DFT results

[rev-vdW-DF2] Ni(CH3CH(CH3)NC(CH2)NCH(CH3)CH3)(iPr-amd) adsorbed on Si-terminated NiSi2(111), iPr-amd: N,N'-diisopropylacetamidinate: longest Ni-N bond length in the adsorbate = 2.10 Å